First-principles data

A freestanding sheet of SnTeS₄ [C2/m] (3 ML) was studied in HSE12, where its EA equals 4.81 eV. the β-OsP₄ (0 0 1) surface (11.7 Å slab) was studied in DFT-HSE06, where its EA equals 4.47 eV. Within MS1, the Hg₂CdS₃ (1 0 0) surface [Cmc2₁] (12.4 Å slab) is found to have an EA of 3.93 eV. Within DFT-HSE06, the IrF₃ (112̄0) surface [R3̄c] (7.4 Å slab) is found to have an EA of 5.85 eV. Within rev-vdW-DF2, the HfSr₂S₄ (1 0 0) surface [Pbam] (14.6 Å slab) is found to have an EA of 3.88 eV. Within DFT-r2SCAN, the (110) surface of InGa2Sb3 [Cmc21] (4.3 Å film) is found to have an EA of 3.69 eV. The (001) surface of MgTl2Cl4 [C2/m] (15.1 Å film) was studied in HISS, where its EA equals 2.38 eV. Within PBEsol+D3, the InKTe₂ (1 0 0) surface [I4/mcm] (8.6 Å slab) is found to have an EA of 3.77 eV. Within BLYP, the Ca₃STe₂ (112̄0) surface [P3̄m1] (8.6 Å slab) is found to have an EA of 2.39 eV. Within DFT (LDA), the ordered In₀.₅Al₀.₅Se (0 0 1) surface [C2/c] (17.2 Å slab) is found to have an EA of 4.23 eV. Within rVV10, a (001) slab of MgNaRbO₂ (around 9 Å in thickness, indices relative to the ordered structure's axes, outermost Rb exchanged for Tl) is found to have an EA of 2.31 eV. the PdAsO₄ (1 1 0) surface [I4₁md] (9.2 Å slab) was studied in DFT-PBEsol, where its EA equals 6.99 eV. Within TASK, a freestanding sheet of WTe₂ [P6̄m2] (3 ML) is found to have an EA of 3.39 eV. Within DFT-r2SCAN, a (100) slab of MgBa₂AsSb (around 10 Å in thickness, indices relative to the ordered structure's axes, outermost Ba exchanged for Ca) is found to have an EA of 2.66 eV. Within DFT (LDA), a (001) slab of Sn₂CaTe₃ (≈13-Å-thick layer, film plane {110} in the underlying cubic frame, outermost Te exchanged for Se) is found to have an EA of 4.61 eV. the ordered Mg₀.₅Zn₀.₅S (112̄0) surface [P3m1] (3.9 Å slab) was studied in HSE12, where its EA equals 2.66 eV. the TlAt (0 0 1) surface [Fm3̄m] (14.0 Å slab) was studied in r²SCAN+rVV10+SOC, where its EA equals 3.35 eV. Within DFT-PBEsol, the (001) surface of aragonite CaCO3 [Pnma] (4.0 Å film) is found to have an EA of 1.32 eV. A freestanding sheet of GaInSSe [P3m1] (2 ML) was studied in r²SCAN+D3(BJ) (remark: doubtful), where its EA equals 4.45 eV. Within HSE06+D3, a freestanding sheet of InTe [R3̄m] (3 ML) is found to have an EA of 3.96 eV. Within DFT-HSE06, the K₃F₂Br (1 0 0) surface [Immm] (8.5 Å slab) is found to have an EA of 1.06 eV. Within DFT-r2SCAN, the CaSiN₂ (1 1 0) surface [I4̄2d] (5.5 Å slab) is found to have an EA of 1.59 eV. the ordered RbCl₀.₈I₀.₂ (1 0 0) surface [C2/m] (13.6 Å slab) was studied in DFT-r2SCAN, where its EA equals 0.69 eV. Within DFT-PBEsol, the CdAgCsTe₂ (1 0 0) surface [I4̄m2] (6.8 Å slab) is found to have an EA of 3.47 eV. the GaIn₂Sb₃ (0 1 0) surface [Imm2] (20.3 Å slab) was studied in HSEsol, where its EA equals 4.12 eV. Within r²SCAN+SOC, the (11-20) surface of SrCaNF [R3m] (7.2 Å film) is found to have an EA of 1.61 eV. Within TASK, a freestanding sheet of Al₂B₄N₅P [R3] (2 ML) (remark: doubtful) is found to have an EA of 3.65 eV. Within DFT-PBEsol, the (010) surface of CdGeN2 [Pna21] (13.7 Å film) is found to have an EA of 4.85 eV. Within HISS, the CdPb₂SeTe₂ (112̄0) surface [P3m1] (4.4 Å slab) is found to have an EA of 3.58 eV. A sheet of SiSSe [P21/c] (2 layers) was studied in r²SCAN+D3(BJ), where its EA equals 3.22 eV. the ZnPo (1 1 0) surface [F4̄3m] (15.5 Å slab) was studied in HISS, where its EA equals 3.93 eV. Within DFT-HSE06, the (110) surface of CdSnSb2 [I-42d] (13.8 Å film) is found to have an EA of 4.22 eV.